Task: estimate the PBEsol result for rhombohedral SrIn2SnO6 (#148).
Answer: G_Hill 48.59 GPa, Hill-averaged Young's modulus 124.2 GPa, single-crystal elastic constant C11 225.7 GPa, single-crystal elastic constant C12 84.98 GPa and single-crystal elastic constant C13 40.49 GPa

Q: What does HSE12s give for Sr2LaFe3O9 (P-3m1)?
A: The calculated band-gap energy is 0.0 eV.

Q: What does PET-OMat-S (machine-learned potential) give for trigonal In3Al3P4As2 (#156) (remark: without LO-TO splitting)?
A: The ω_max(Γ) is 430 cm^-1.

Q: What does SevenNet-l3i5 (machine-learned potential) give for Li3MgIr4Zn4 (Cm) (remark: without LO-TO splitting)?
A: The ω_max(Γ) is 495 cm^-1.

Task: estimate the r2SCAN result for monoclinic TiAl5TaFe2 (#8).
Answer: enthalpy of formation -0.2 eV per atom

Q: What does TASK give for monoclinic IrSbP (#14) ((001)-plane biaxial strain: +1.6%, cell clamped out of plane) (remark: doubtful)?
A: The electron effective mass is 1.34 m_0.

Task: estimate the rev-vdW-DF2 result for trigonal Pr2GeBr2 (#164).
Answer: atomic volume 31 Å³ per atom

Task: estimate the SevenNet-0 (machine-learned potential) result for rhombohedral Hf4C3O (#166).
Answer: G_Hill 108.1 GPa, Hill-averaged Young's modulus 279.7 GPa, single-crystal elastic constant C11 384.7 GPa, single-crystal elastic constant C12 161.9 GPa, single-crystal elastic constant C13 150.6 GPa and single-crystal elastic constant C33 344.5 GPa

Q: What does HSE06+D3(BJ) give for triclinic C16H11ClO (#1) (uniaxial strain ε = +0.75% along [010])?
A: The calculated band-gap energy is 3.1 eV.

Task: estimate the PBEsol result for tetragonal Ba2LuWO6 (#123) (uniaxial strain ε = -2% along [100]).
Answer: DOS within ~0.2 eV of EF 0.278 states/eV per atom, energy relative to the unstrained structure 5.701 meV atom⁻¹ and uniaxial tensile stress (negative in compression) -6.253 GPa

Q: What does PBEsol give for orthorhombic Sr3Pd3Ga2Sn (#38)?
A: The calculated band-gap energy is 0.0 eV.

Task: estimate the r²SCAN+D3(BJ) result for triclinic C26H10N4Se4 (#2) (constrained to the C26H10N4S4 lattice) (remark: doubtful).
Answer: electron effective mass 1.19 m_0

Q: What does MACE-MPA-0 (machine-learned potential) give for ScPt2Zn (P4/mmm)?
A: The G_Hill is 40.67 GPa, the Hill-averaged Young's modulus is 111.9 GPa, the single-crystal elastic constant C11 is 165.5 GPa, the single-crystal elastic constant C12 is 153.3 GPa, the single-crystal elastic constant C13 is 110.5 GPa and the single-crystal elastic constant C33 is 285.7 GPa.

Q: What does HSE06 give for orthorhombic ScBiO4 (#65) (at 4 GPa)?
A: The a-axis length is 6.658 Å, the cell length b is 6.905 Å, the unit-cell parameter c is 3.250 Å, the mass per unit volume is 7.068 g/cm^3, the mean nearest-neighbor separation is 2.063 Å and the shortest center-to-vertex distance in the O coordination polyhedron is 2.028 Å.

Task: estimate the rMS-RPBEl result for TiNi2Al5 (P2/m).
Answer: enthalpy of formation -0.3 eV per atom

Q: What does TASK give for Li2BaNb2O7 (I4/mmm)?
A: The mh* (harmonic average over directions) is 1.610 m_0.

Task: estimate the r²SCAN+D3(BJ) result for orthorhombic AgF2 (#71) (+1.5% biaxial strain parallel to (010)).
Answer: a-axis length 3.463 Å, unit-cell parameter c 5.520 Å, mass per unit volume 5.831 g/cm^3, mean nearest-neighbor separation 2.133 Å, shortest center-to-vertex distance in the Ag coordination polyhedron 2.133 Å and first-shell Ag bond distance (max.) 2.133 Å
When unstrained AgF2 (orthorhombic, Pbca) is measured, the density is 5.942 g/cm³.

Task: estimate the r²SCAN+D3(BJ) result for monoclinic HfPt2Se4Te2 (#8) (-1% biaxial strain parallel to (001)).
Answer: atomic volume 24 Å³ per atom

Q: What does PBEsol+SOC give for GdCoGe3 (Pmn21)?
A: The magnetic moment is 1.4 μ_B/atom.

Q: What does WC give for triclinic Lu2ScAuO6 (#2)?
A: The calculated minimum direct band gap is 2.020 eV.

Task: estimate the HSE06 result for monoclinic TiMo3W2PtAl (#6).
Answer: atomic volume 15 Å³ per atom

Task: estimate the r²SCAN+rVV10 result for trigonal Ge2S3Te (#156).
Answer: mass per unit volume 4.703 g/cm^3, mean nearest-neighbor separation 2.506 Å, a-axis length 3.444 Å, unit-cell parameter c 12.68 Å and average distance from the Ge site to its 6 nearest neighbors 2.558 Å

Task: estimate the SCAN result for hexagonal TiPdGe (#187).
Answer: calculated band-gap energy 0.0 eV

Q: What does LDA (VWN) give for cubic LuNi2 (#227) (constrained to the ScNi2 lattice)?
A: The magnetic moment is 0.0 μ_B/atom.

Task: estimate the r2SCAN result for rhombohedral C2GeSi (#160).
Answer: DOS within ~0.2 eV of EF 0.194 states/eV per atom

Q: What does v2-sregTM give for orthorhombic NiSbO2 (#20) (FM state)?
A: The magnetic moment is 0.3 μ_B/atom.

Task: estimate the MS-B86bl result for orthorhombic Lu8AsPS4 (#38) (remark: doubtful: it includes the strain energy of another functional's geometry).
Answer: enthalpy of formation -1.4 eV per atom

Q: What does PBEsol give for monoclinic AgCo2Cu2Al5 (#12)?
A: The DOS within ~0.2 eV of EF is 0.453 states/eV per atom.

Q: What does r2SCAN give for Sn4S3Te (Amm2) (+1.6% biaxial strain in the (100) plane)?
A: The atomic volume is 28 Å³ per atom.

Q: What does PBE+U give for orthorhombic GdAu2ZnAl (#67)?
A: The atomic volume is 20 Å³ per atom.

Q: What does SevenNet-l3i5 (machine-learned potential) give for rhombohedral NbBi6O12 (#148)?
A: The enthalpy of formation is -1.5 eV per atom.

Q: What does rVV10 give for triclinic C6H6GaIO2 (#2)?
A: The bulk elastic modulus is 12 GPa.